| compound | symmetry | system | method | remark | result |
|---|---|---|---|---|---|
| isolated neutral Fe–Cs atom pair | - | lowest-energy electronic state found | scalar-relativistic r2SCAN | - | energy of the next electron configuration found above the lowest (1.3 Å apart) 0.56 eV; energy of the next electron configuration found above the lowest (1.4 Å apart) 0.84 eV; energy of the next electron configuration found above the lowest (1.8 Å apart) 0.31 eV; energy of the next electron configuration found above the lowest (2 Å apart) 0.12 eV; energy of the next electron configuration found above the lowest (2.2 Å apart) 0.22 eV; energy of the next electron configuration found above the lowest (2.4 Å apart) 0.18 eV |
| gas-phase silylation reaction GeH4 + Si2H6 → GeH3SiH3 + SiH4 | - | - | r2SCAN-D4//ωB97X-D3(BJ) | not checked against measurements | activation enthalpy at 298 K (from separated reactants, singlet path) 280.2 kJ/mol |
| amorphous In-Ga-Zn oxide (In:Ga:Zn = 3:2:1) | - | O atom (bonded to 4 In at 2.06 to 2.18 Å), defect-free, quenched sample 1 | LAK on r2SCAN geometries | such values missed their lab check; a learned potential made the glass | quadrupole coupling C_Q of ¹⁷O -1.95 MHz |
| gaseous GeFBr2 | - | name: dibromofluorogermyl radical | binary-encounter-Bethe (BEB) theory on Hartree-Fock orbitals with an ωB97M-V threshold | not checked against measurements | total electron-impact ionization cross section at 10 eV 0.0324 Å²; total electron-impact ionization cross section at 12 eV 0.246 Å²; total electron-impact ionization cross section at 15 eV 1.76 Å²; total electron-impact ionization cross section at 20 eV 4.43 Å²; total electron-impact ionization cross section at 30 eV 7.95 Å²; total electron-impact ionization cross section at 50 eV 10.6 Å² |
| zincblende SiGe | F-43m | complex of H at an interstitial site and a Si-site vacancy, an ordered alloy, charge +1, C3v symmetry, atom: the defect's H, with 1 Ge as neighbours | r²SCAN | a nearby empty level may soften the modes too much; the cell may be too small | single-atom (Einstein) wavenumber (stiffest axis, with all other atoms held) 1974 cm-1; single-atom (Einstein) wavenumber (middle axis, with all other atoms held) 529 cm-1; single-atom (Einstein) wavenumber (softest axis, with all other atoms held) 521 cm-1 |
| amorphous multicomponent oxide with In, Ga and Zn cations in a mole ratio of 4:2:3 | - | Zn atom (bonded to 4 O at 1.95 to 2.01 Å), quenched sample no. 4, free of defects | LAK on r2SCAN geometries | such values missed their lab check; a learned potential made the glass; the sign means little, as η is near 1 | quadrupole coupling C_Q of ⁶⁷Zn -14.4 MHz |
| gas-phase abstraction from InCl3 by SiCl3 to form InCl2 and SiCl4 | - | - | ωB97M-V//ωB97X-D3(BJ) | - | reaction enthalpy at 298 K -103.8 kJ/mol; Gibbs energy of reaction at 100 °C and 1 bar -99.2 kJ/mol; Gibbs energy of reaction at 200 °C and 1 bar -98.3 kJ/mol; Gibbs energy of reaction at 300 °C and 1 bar -97.4 kJ/mol; Gibbs energy of reaction at 400 °C and 1 bar -96.5 kJ/mol |
| reaction Al(C2H5)2* + TiF4* → Al(C2H5)2F* + TiF3* on the Al-terminated Al3Ti(110) surface | - | - | optB88-vdW//rev-vdW-DF2 | the same calculation in rev-vdW-DF2 missed its lab check; further bonds break past the saddle | activation barrier from the separately adsorbed reactants 0.63 eV |
| amorphous oxide of Ga and Zn in the atomic ratio 5:1 | - | O atom (neighbours Ga at 1.87 Å (which has 5 O), Zn at 1.87 Å (4 O), Ga at 1.88 Å (3 O); 3.17 Å from the defect) at an O vacancy (charge +1; the missing O was bonded to 3 Ga; nearest metals Ga at 2.0 Å, Ga at 2.4 Å, Ga at 2.5 Å, Ga at 3.1 Å and Zn at 3.5 Å) | HSE06 on r2SCAN geometries | not checked against measurements; a learned potential made the glass; this form is never the stable one in HSE06 | isotropic ¹⁷O hyperfine coupling -62.6 MHz; principal ¹⁷O hyperfine value (smallest in size) -48.4 MHz; principal ¹⁷O hyperfine value (middle in size) -49.1 MHz; principal ¹⁷O hyperfine value (largest in size) -90.4 MHz |
| amorphous Ga-Zn oxide (Ga:Zn = 1:1) | - | O atom (bonded to 1 Ga and 3 Zn; 3.87 Å from the defect) at interstitial H (charge -1; as H on metal; nearest metals Zn at 1.7 Å, Zn at 1.8 Å, Ga at 2.5 Å, Zn at 3.1 Å and Ga at 3.3 Å) | HSE06 on r2SCAN geometries | such values missed their lab check; a learned potential made the glass; usually not the lowest form at this charge | quadrupole coupling C_Q of ¹⁷O -3.38 MHz |
| m-hafnium oxide | - | B at an interstitial site, charge +2, spin 1/2, about C1 symmetry, nucleus: O with 1 B at 1.44 Å and 3 Hf at 2.20 to 2.31 Å, 1.44 Å from the atom with the most spin | r2SCAN on HSE06 geometries | this charge is never the stable one | net spin on the atom (in its Voronoi cell) 0.038 electrons |
| gas-phase reaction Zr(NEt2)(OMe)3 → Zr(NHEt)(OMe)3 + C2H4 | - | - | ωB97M-V//PBE0-D3(BJ) | not checked against measurements | activation enthalpy at 298 K (one step) 274.3 kJ/mol; Gibbs energy of activation at 298 K and 1 bar (one step) 274 kJ/mol; Gibbs energy of activation at 500 K and 1 bar (one step) 273 kJ/mol; Gibbs energy of activation at 700 K and 1 bar (one step) 273 kJ/mol |